a F-43m ZnTe(110)/Pnma LaInO3(001) heterostructure was studied in r2SCAN+rVV10 with HSE06 band edges, where its barrier height for holes going from ZnTe to LaInO3 equals 2.33 eV and its barrier height for electrons going from LaInO3 to ZnTe equals 0.0126 eV.
Within r2SCAN+rVV10, Pnma Ni3B(010)/Fm-3m Au(111) is found to have a separation work of 3.58 J/m2, a shortest interfacial contact distance of 2.51 angstrom and a Φ(Ni3B) − Φ(Au) of -0.332 eV.